We ran DFT-r2SCAN on cubic K2AgRhF6 in Fm-3m and found that its computed electronic band gap is 2.05 eV.
We ran SOGGA on InGa2AlAs4 in I-4 and found that its average volume per atom is 23.8 Å³ per atom.
We ran r2SCAN+D4 on orthorhombic Ag2Te in P2_12_12_1 (remark: doubtful: it includes the strain energy of another functional's geometry) and found that its formation energy is -0.09 eV/atom. When Ag2Te (P21/c) is measured, the formation enthalpy is -37.2 kJ/mol (298 K).
When tetragonal ordered Cs0.5Rb0.5SrBi in P4mm is calculated with PET-MAD-S 1.6 (machine-learned potential) (remark: without LO-TO splitting), the highest phonon wavenumber at q = 0 (without LO–TO splitting) is 129 1/cm.